First-principles data

O₆Sc₂SrTi [Pmn2₁], neutral missing O atom (site 1 of 4), relative to the pure elements, supercell of 40 atoms | HSE06 | defect formation enthalpy ΔHf: 5.6 eV
Fe₃RuTa₂ [P6₃/mmc], neutral Ta antisite on the Ru site, relative to the pure elements, supercell of 36 atoms | r²SCAN+rVV10 (remark: doubtful: it includes the strain energy of another functional's geometry) | defect formation enthalpy ΔHf: 0.3 eV
Cu2ZnI4 [I-42m], neutral Cu interstitial, 35-atom cell, from the pure elements | HSE06 (remark: doubtful: it includes the strain energy of another functional's geometry) | defect formation enthalpy ΔHf: 2.4 eV
Ta4Nb4CN3 [P3m1], neutral O interstitial, 48-atom cell, from the pure elements | PBEsol | defect formation enthalpy ΔHf: -2.6 eV